MgZnSe2 [P3m1], (11-20) surface, 6.2 Å film / PBE / valence band maximum below the vacuum level 5.97 eV
Li2TaNbO6 [R-3], (11-20)-oriented surface, slab thickness = 7.8 Å / revPBE / valence band maximum below the vacuum level 6.62 eV
NaI [Fm-3m], (110) surface, 11.3 Å film / PBE / valence band maximum below the vacuum level 5.60 eV [experiment: NaI (Fm-3m): ionisation energy = 7.26 eV (photoelectric threshold)]
B1 aluminum nitride, (001)-oriented surface, slab thickness = 18.2 Å / r2SCAN / valence band maximum below the vacuum level 4.86 eV [experiment: AlN (P63mc): ionisation energy = 9.5 eV (air-exposed epitaxial film, unchanged after sputter and anneal, synchrotron ARUPS)]
MgCdSe2 [R3m], (11-20) surface, 8.5 Å film / HSE06 / valence band maximum below the vacuum level 6.63 eV
lead(II) iodide, Bi atom occupying a Pb lattice site (Bi_Pb) in a sheet, 1 out of 12 / HSE06 / valence band maximum below the vacuum level 4.09 eV
zirconium dioxide [Pca2_1], (100)-oriented surface, slab thickness = 5.3 Å / HSE06@PBE / valence band maximum below the vacuum level 8.51 eV
ScSbSe2Te [R3m], 2D form, 1-layer slab / PBE+D3(BJ) (remark: doubtful) / valence band maximum below the vacuum level 5.57 eV